When Mg7Rh2In2 (space group Immm) is calculated with r²SCAN, the mean Bader effective charge Q<sub>B</sub> of Mg is 1.42 e, the mean Bader effective charge Q<sub>B</sub> of Rh is -3.52 e and the mean Bader effective charge Q<sub>B</sub> of In is -1.43 e.

We ran r²SCAN on Ca2Pd2Ag (space group C2/c) and found that its mean Bader effective charge Q<sub>B</sub> of Ca is 1.36 e, its mean Bader effective charge Q<sub>B</sub> of Pd is -1.04 e and its mean Bader effective charge Q<sub>B</sub> of Ag is -0.64 e.

We ran r²SCAN on CaTiN2 (space group Pna21) and found that its mean Bader effective charge Q<sub>B</sub> of Ca is 1.48 e, its mean Bader effective charge Q<sub>B</sub> of Ti is 2.00 e and its mean Bader effective charge Q<sub>B</sub> of N is -1.74 e.

We ran r²SCAN on NiLa<sub>3</sub>Si<sub>3</sub> (space group Imm2) and found that its mean Bader effective charge Q<sub>B</sub> of La is 1.33 e, its mean Bader effective charge Q<sub>B</sub> of Ni is -0.80 e and its mean Bader effective charge Q<sub>B</sub> of Si is -1.06 e.

We ran r2SCAN+rVV10 on La<sub>4</sub>GeTe<sub>2</sub>Se (space group P2/m) and found that its mean Bader effective charge Q<sub>B</sub> of La is 1.54 e, its mean Bader effective charge Q<sub>B</sub> of Ge is -1.95 e, its mean Bader effective charge Q<sub>B</sub> of Te is -1.37 e and its mean Bader effective charge Q<sub>B</sub> of Se is -1.49 e.

We ran r²SCAN on ZnPdCa<sub>4</sub> (space group P4/mmm) and found that its mean Bader effective charge Q<sub>B</sub> of Ca is 1.16 e, its mean Bader effective charge Q<sub>B</sub> of Pd is -2.09 e and its mean Bader effective charge Q<sub>B</sub> of Zn is -2.54 e.

When AgIrBa<sub>4</sub> (space group C2/c) is calculated with r²SCAN, the mean Bader effective charge Q<sub>B</sub> of Ba is 0.91 e, the mean Bader effective charge Q<sub>B</sub> of Ir is -2.11 e and the mean Bader effective charge Q<sub>B</sub> of Ag is -1.55 e.

When wurtz-kesterite ZnLi<sub>2</sub>GeSe<sub>4</sub> is calculated with r²SCAN, the mean Bader effective charge Q<sub>B</sub> of Li is 0.88 e, the mean Bader effective charge Q<sub>B</sub> of Zn is 0.83 e, the mean Bader effective charge Q<sub>B</sub> of Ge is 1.09 e and the mean Bader effective charge Q<sub>B</sub> of Se is -0.92 e.

We ran r²SCAN on AgNa<sub>2</sub>AsO<sub>4</sub> (space group Pmn2<sub>1</sub>) and found that its mean Bader effective charge Q<sub>B</sub> of Na is 0.88 e, its mean Bader effective charge Q<sub>B</sub> of Ag is 0.62 e, its mean Bader effective charge Q<sub>B</sub> of As is 2.79 e and its mean Bader effective charge Q<sub>B</sub> of O is -1.29 e.

When MoO<sub>3</sub> (space group Cmcm) is calculated with r2SCAN+rVV10, the mean Bader effective charge Q<sub>B</sub> of Mo is 2.85 e and the mean Bader effective charge Q<sub>B</sub> of O is -0.95 e.

When Au<sub>3</sub>Ba<sub>3</sub>P<sub>2</sub> (space group Cmcm) is calculated with r2SCAN+rVV10, the mean Bader effective charge Q<sub>B</sub> of Ba is 1.36 e, the mean Bader effective charge Q<sub>B</sub> of Au is -0.74 e and the mean Bader effective charge Q<sub>B</sub> of P is -0.93 e.

When Zn<sub>15</sub>Mg<sub>2</sub>Sc<sub>2</sub> (space group R-3m) is calculated with r²SCAN, the mean Bader effective charge Q<sub>B</sub> of Sc is 1.50 e, the mean Bader effective charge Q<sub>B</sub> of Mg is 1.50 e and the mean Bader effective charge Q<sub>B</sub> of Zn is -0.40 e.

We ran r²SCAN on CuIrLa<sub>2</sub> (space group P2<sub>1</sub>/m) and found that its mean Bader effective charge Q<sub>B</sub> of La is 1.31 e, its mean Bader effective charge Q<sub>B</sub> of Ir is -1.82 e and its mean Bader effective charge Q<sub>B</sub> of Cu is -0.80 e.

We ran r²SCAN on Zn<sub>3</sub>AuSr<sub>2</sub>Ge<sub>4</sub> (space group P-4m2) and found that its mean Bader effective charge Q<sub>B</sub> of Sr is 1.40 e, its mean Bader effective charge Q<sub>B</sub> of Au is -0.82 e, its mean Bader effective charge Q<sub>B</sub> of Zn is 0.06 e and its mean Bader effective charge Q<sub>B</sub> of Ge is -0.54 e.

We ran r²SCAN on Ti<sub>3</sub>Mg<sub>2</sub>O<sub>8</sub> (space group P6<sub>3</sub>mc) and found that its mean Bader effective charge Q<sub>B</sub> of Mg is 1.76 e, its mean Bader effective charge Q<sub>B</sub> of Ti is 2.33 e and its mean Bader effective charge Q<sub>B</sub> of O is -1.31 e.

We ran r2SCAN+U on SnMnMgLaO<sub>6</sub> (space group Pc) and found that its mean Bader effective charge Q<sub>B</sub> of La is 2.14 e, its mean Bader effective charge Q<sub>B</sub> of Mg is 1.77 e, its mean Bader effective charge Q<sub>B</sub> of Mn is 1.82 e, its mean Bader effective charge Q<sub>B</sub> of Sn is 2.52 e and its mean Bader effective charge Q<sub>B</sub> of O is -1.38 e.

We ran r²SCAN on ZnRh<sub>4</sub>Ca<sub>2</sub>Sb<sub>3</sub> (space group P-4m2) and found that its mean Bader effective charge Q<sub>B</sub> of Ca is 1.44 e, its mean Bader effective charge Q<sub>B</sub> of Rh is -0.82 e, its mean Bader effective charge Q<sub>B</sub> of Zn is 0.28 e and its mean Bader effective charge Q<sub>B</sub> of Sb is 0.04 e.

When C<sub>2</sub>H<sub>14</sub>Mn<sub>2</sub>N<sub>2</sub>O<sub>10</sub>P<sub>2</sub> (space group P1) is calculated with r2SCAN+U+rVV10, the mean Bader effective charge Q<sub>B</sub> of N is -1.20 e, the mean Bader effective charge Q<sub>B</sub> of H is 0.42 e, the mean Bader effective charge Q<sub>B</sub> of Mn is 1.59 e, the mean Bader effective charge Q<sub>B</sub> of C is 0.31 e, the mean Bader effective charge Q<sub>B</sub> of P is 3.86 e and the mean Bader effective charge Q<sub>B</sub> of O is -1.50 e.

When Cu<sub>5</sub>Bi<sub>2</sub>B<sub>4</sub>O<sub>14</sub> (space group P-1) is calculated with r²SCAN, the mean Bader effective charge Q<sub>B</sub> of Bi is 1.92 e, the mean Bader effective charge Q<sub>B</sub> of Cu is 1.21 e, the mean Bader effective charge Q<sub>B</sub> of B is 2.41 e and the mean Bader effective charge Q<sub>B</sub> of O is -1.40 e.

We ran r²SCAN on YIr4Ga6 (space group P-6m2) and found that its mean Bader effective charge Q<sub>B</sub> of Y is 1.83 e, its mean Bader effective charge Q<sub>B</sub> of Ir is -1.31 e and its mean Bader effective charge Q<sub>B</sub> of Ga is 0.57 e.

When NbRb<sub>2</sub>Br<sub>6</sub> (space group I4/mmm) is calculated with r2SCAN+rVV10, the mean Bader effective charge Q<sub>B</sub> of Rb is 0.87 e, the mean Bader effective charge Q<sub>B</sub> of Nb is 1.97 e and the mean Bader effective charge Q<sub>B</sub> of Br is -0.62 e.

When Pt<sub>4</sub>NiSc<sub>5</sub> (space group P4/mmm) is calculated with r²SCAN, the mean Bader effective charge Q<sub>B</sub> of Sc is 1.64 e, the mean Bader effective charge Q<sub>B</sub> of Ni is -1.41 e and the mean Bader effective charge Q<sub>B</sub> of Pt is -1.70 e.

When Ba2AgGa4Ge3 (space group P-4m2) is calculated with r²SCAN, the mean Bader effective charge Q<sub>B</sub> of Ba is 1.25 e, the mean Bader effective charge Q<sub>B</sub> of Ag is -0.54 e, the mean Bader effective charge Q<sub>B</sub> of Ga is 0.00 e and the mean Bader effective charge Q<sub>B</sub> of Ge is -0.65 e.

We ran r²SCAN on Ga<sub>10</sub>PdY<sub>2</sub> (space group I4/mmm) and found that its mean Bader effective charge Q<sub>B</sub> of Y is 1.67 e, its mean Bader effective charge Q<sub>B</sub> of Pd is -0.96 e and its mean Bader effective charge Q<sub>B</sub> of Ga is -0.24 e.